Computed values

non-crystalline SiO2 with 4.1 surface OH groups per square nanometer, reaction [C6H4N3]* + MoO2Cl2 → Cl* + [C6H4N3]MoO2Cl at a full inhibitor layer of benzotriazole (bound by benzotriazole + OH* → C6H4N3* + H2O; 2.1 per nm²), less one molecule per cell,, 1.45 nm² cell, gas at 10 Pa | transition-state theory on rev-vdW-DF2//r²SCAN+rVV10 (remark: not checked against measurements; an unconfirmed saddle; one patch of a glass that a learned potential made; the reference layer relaxed to a lower form; the separated products may be too high; the slab has a lower form; with estimated vibrations) | log10 of the net rate per site in s⁻¹ at 250 °C, for this reaction in the absence of competing ones: -8.6 | log10 of the net rate per site in s⁻¹ at 400 °C, for this reaction in the absence of competing ones: -6.8 | log10 of the net rate per site in s⁻¹ at 550 °C, for this reaction in the absence of competing ones: -5.6
OH- and NH-terminated β-Si3N4(0001) (6.0 OH/nm², 6.0 NH/nm²), reaction OH* + EtOH → OEt* + H2O (EtOH = ethanol), 1.50 nm² cell, gas at 10 Pa | transition-state theory on ωB97M-V//r²SCAN+rVV10 (remark: r2SCAN+rVV10 missed its lab check on sticking probabilities; the slab has a lower form) | log10 of the net rate per site in s⁻¹ at 150 °C, for this reaction in the absence of competing ones: -18.5 | log10 of the net rate per site in s⁻¹ at 250 °C, for this reaction in the absence of competing ones: -15.0 | log10 of the net rate per site in s⁻¹ at 350 °C, for this reaction in the absence of competing ones: -12.7 | log10 of the net rate per site in s⁻¹ at 450 °C, for this reaction in the absence of competing ones: -10.9